{"formula": "trigonal GaBNSb", "sg": "P3m1", "case": "ε_biax = +1.2% in the (0001) plane", "xc": "DFT (LDA)", "calculated band gap [eV]": 0.0}
{"formula": "trigonal ordered Sn0.25Ge0.125Si0.625", "sg": "P3m1", "xc": "WC", "remark": "doubtful: the average over energy may be far from the value at the Fermi level itself, and can even change the other way", "density of states within about 0.2 eV of the Fermi level [states/eV per atom]": 0.097}
{"formula": "orthorhombic ZrRhPdCu", "sg": "Pmmm", "xc": "DFT (r2SCAN)", "density of states within about 0.2 eV of the Fermi level [states/eV per atom]": 0.209, "mean Fermi velocity [10⁵ m/s]": 3.982, "Drude plasma energy (mean over directions) [eV]": 2.889, "resistivity times mean free path, ρλ (mean over directions) [10⁻¹⁶ Ω m²]": 36.01}
{"formula": "trigonal NbW3CN3", "sg": "P3m1", "xc": "hybrid DFT (HSE06)", "density of states within about 0.2 eV of the Fermi level [states/eV per atom]": 0.311}